Calculated properties

When Ta5C3Si2 [C2/m, monoclinic] (at 3 GPa) is calculated with DFT-LDA, the volume is 13 Å³/atom.
When ordered WSe1.75S0.25 [Cm, monoclinic] is calculated with mBJ, the calculated smallest direct gap is 1.306 eV.
We ran PW91 on BaPd2As2 [P4/mmm] and found that its formation energy is -0.8 eV/atom.
We ran PBE+U on Eu2IrAl3 [P6_3/mmc, hexagonal] and found that its volume is 21 Å³/atom.
When TiO2 [P3_221, trigonal] is calculated with revPBE, the calculated band gap is 3.4 eV. In the lab, TiO2 (anatase, I41/amd) shows a band gap of 3.2 eV.
We ran PET-OMat-S (machine-learned potential) on Sn2Si2Ge3C [Cm, monoclinic] (+1.5% biaxial strain in the (100) plane) and found that its energy relative to the unstrained cell is 3.896 meV/atom and its mean in-plane stress, positive in tension is 1.845 GPa.
We ran PBE+U on CaVF5 [C2/c, monoclinic] and found that its largest spin moment on one atom is 1.900 μB.
When Cu2CoSe3 [P-6m2, hexagonal] is calculated with HSE06 hybrid DFT, the net magnetic moment is 0.4 μB/atom.